Computed values

Task: estimate the DFT-LDA result for a TiO2/HfO2 superlattice (rutile phase, (100) stacking) (cation planes per layer: 3/3, stress: 0, space group: P2, axes: ideal rutile) (remark: not checked against measurements; undoped rutile TiO2 comes out much too soft).
Answer: mean Ti polar displacement ⟨ua⟩ 0.000 Å, mean polar displacement Δ_Ti along b 0.000 Å and avg. Ti polar shift ∥ c 0.190 Å

Task: estimate the DFT (PBEsol) result for rutile TiO2 with 1 Al for Ti and 1 F for O in 8 formula units (lowest arrangement found, (001) film at 0% biaxial strain, space group Cm, the ideal rutile cell's axes a ≤ b) (remark: not checked against measurements; undoped rutile TiO2 comes out much too soft; includes local shifts around the defects).
Answer: mean Ti polar displacement ⟨ua⟩ 0.015 Å, mean polar displacement Δ_Ti along b 0.015 Å and avg. Ti polar shift ∥ c 0.057 Å

Q: What does r²SCAN+rVV10 give for anatase TiO2 with 1 N for O and 1 F for O in 8 formula units (lowest arrangement found, stress-free, space group Cmm2, the ideal anatase cell's axes a ≤ b) (remark: not checked against measurements; includes local shifts around the defects)?
A: The mean Ti polar displacement ⟨ua⟩ is 0.000 Å, the mean polar displacement Δ_Ti along b is 0.000 Å, the avg. Ti polar shift ∥ c is 0.022 Å and the ionic polarisation using formal charges is 3.7 μC/cm2.

Task: estimate the r²SCAN+rVV10 result for TiO2:Sr,Ta (rutile, 1 Sr_Ti + 2 Ta_Ti in 8 f.u.) (lowest-energy arrangement identified, zero stress, space group Cm (No. 8), axes of the ideal rutile cell with a ≤ b) (remark: not checked against measurements; undoped rutile TiO2 comes out much too soft; includes local shifts around the defects).
Answer: mean Ti polar displacement ⟨ua⟩ 0.057 Å, mean polar displacement Δ_Ti along b 0.057 Å and avg. Ti polar shift ∥ c 0.016 Å

Q: What does DFT (PBEsol) give for perovskite BaTiO3 ((001) film at +2% biaxial strain, space group Amm2, pseudocubic axes a ≤ b) (remark: not checked against measurements)?
A: The mean Ti polar displacement ⟨ua⟩ is 0.157 Å, the mean polar displacement Δ_Ti along b is 0.157 Å and the avg. Ti polar shift ∥ c is 0.000 Å.

Task: estimate the r²SCAN+rVV10 result for an anatase cell of 8 TiO2 units with lanthanum replacing 1 of the titanium atoms and 1 Li in the interstices (most stable configuration found, fully relaxed cell, P1 symmetry, ideal anatase axes with a ≤ b) (remark: not checked against measurements; includes local shifts around the defects).
Answer: mean Ti polar displacement ⟨ua⟩ 0.032 Å, mean polar displacement Δ_Ti along b 0.028 Å and avg. Ti polar shift ∥ c 0.066 Å

Task: estimate the r²SCAN+rVV10 result for the 8-formula-unit anatase TiO2 cell containing 2 Ga_Ti and 2 Cl_O (most stable configuration found, fully relaxed cell, P21 symmetry, ideal anatase axes with a ≤ b) (remark: not checked against measurements; the anatase cell is probably only metastable; includes local shifts around the defects).
Answer: mean Ti polar displacement ⟨ua⟩ 0.002 Å, mean polar displacement Δ_Ti along b 0.002 Å, avg. Ti polar shift ∥ c 0.000 Å and ionic polarisation using formal charges 7.3 μC/cm2

Q: What does DFT (PBEsol) give for rutile TiO2 with 2 In for Ti and 2 Ta for Ti in 8 formula units (lowest arrangement found, stress-free, space group Ima2, the ideal rutile cell's axes a ≤ b) (remark: not checked against measurements; undoped rutile TiO2 comes out much too soft; includes local shifts around the defects)?
A: The mean Ti polar displacement ⟨ua⟩ is 0.000 Å, the mean polar displacement Δ_Ti along b is 0.000 Å, the avg. Ti polar shift ∥ c is 0.055 Å and the ionic polarisation using formal charges is 8.7 μC/cm2.

Task: estimate the r²SCAN+rVV10 result for a rutile TiO2 supercell (8 formula units) containing 1 oxygen vacancy and 2 Al substituting for Ti ((101) film with 50% of its lattice mismatch to MoO2 taken up as strain, most stable arrangement identified, space group P1, axes as in ideal rutile) (remark: not checked against measurements; undoped rutile TiO2 comes out much too soft; includes local shifts around the defects).
Answer: mean Ti polar displacement ⟨ua⟩ 0.056 Å, mean polar displacement Δ_Ti along b 0.057 Å and avg. Ti polar shift ∥ c 0.042 Å

Task: estimate the DFT (PBEsol) result for perovskite SrTiO3:Zr (1 Zr_Ti per 4 f.u.) (stress-free, space group P1, pseudocubic axes a ≤ b ≤ c) (remark: not checked against measurements; omits the quantum motion that keeps real SrTiO3 non-polar; includes local shifts around the defects).
Answer: mean Ti polar displacement ⟨ua⟩ 0.048 Å, mean polar displacement Δ_Ti along b 0.049 Å and avg. Ti polar shift ∥ c 0.095 Å

Q: What does DFT-LDA give for anatase-phase TiO2 with 2 Nd substituted for Ti and 1 O atom removed in a cell of 16 formula units (most stable configuration found, fully relaxed cell, P1 symmetry, ideal anatase axes with a ≤ b) (remark: not checked against measurements; includes local shifts around the defects)?
A: The mean Ti polar displacement ⟨ua⟩ is 0.021 Å, the mean polar displacement Δ_Ti along b is 0.003 Å and the avg. Ti polar shift ∥ c is 0.040 Å.

Q: What does r²SCAN+rVV10 give for rutile TiO2 with 1 Sr for Ti and 2 interstitial H in 16 formula units (lowest arrangement found, stress-free, space group P1, the ideal rutile cell's axes a ≤ b) (remark: not checked against measurements; the rutile cell can't hold a distortion that may lower it; undoped rutile TiO2 comes out much too soft; includes local shifts around the defects)?
A: The mean Ti polar displacement ⟨ua⟩ is 0.006 Å, the mean polar displacement Δ_Ti along b is 0.041 Å, the avg. Ti polar shift ∥ c is 0.004 Å and the ionic polarisation using formal charges is 8.5 μC/cm2.

Q: What does r²SCAN+rVV10 give for TiO2 in the rutile structure with Te occupying 1 of the Ti sites in 16 formula units (stress-free, space group Fmm2, the ideal rutile cell's axes a ≤ b) (remark: not checked against measurements; functionals disagree on how polar it is; its symmetry isn't settled; undoped rutile TiO2 comes out much too soft; includes local shifts around the defects)?
A: The mean Ti polar displacement ⟨ua⟩ is 0.010 Å, the mean polar displacement Δ_Ti along b is 0.010 Å and the avg. Ti polar shift ∥ c is 0.000 Å.

Task: estimate the DFT-LDA result for TiO2 in the rutile structure with Zr occupying 1 of the Ti sites in 8 formula units ((101) layer lattice-matched to MoO2 by in-plane strain, P1 symmetry, axes labeled as in ideal rutile) (remark: not checked against measurements; for one orientation of the dopants; undoped rutile TiO2 comes out much too soft; includes local shifts around the defects).
Answer: mean Ti polar displacement ⟨ua⟩ 0.015 Å, mean polar displacement Δ_Ti along b 0.041 Å and avg. Ti polar shift ∥ c 0.003 Å

Task: estimate the r²SCAN+rVV10 result for rutile TiO2 with 1 Ti replaced by Al and 1 interstitial hydrogen in a supercell of 16 formula units (most stable of the configurations tested, unstressed P1 structure, axes as in ideal rutile with a ≤ b) (remark: not checked against measurements; the rutile cell can't hold a distortion that may lower it; undoped rutile TiO2 comes out much too soft; includes local shifts around the defects).
Answer: mean Ti polar displacement ⟨ua⟩ 0.032 Å, mean polar displacement Δ_Ti along b 0.004 Å and avg. Ti polar shift ∥ c 0.003 Å

Q: What does DFT-LDA give for perovskite SrTiO3 with 4 Ca for Sr in 8 formula units (one quasi-random cell, (001) film clamped to the lattice of LaNiO3, space group Pm, pseudocubic axes a ≤ b) (remark: not checked against measurements; the perovskite cell's tilts and polarity may come from its cation order; for one orientation of the dopants; omits the quantum motion that keeps real SrTiO3 non-polar; includes local shifts around the defects)?
A: The mean Ti polar displacement ⟨ua⟩ is 0.000 Å, the mean polar displacement Δ_Ti along b is 0.011 Å and the avg. Ti polar shift ∥ c is 0.114 Å.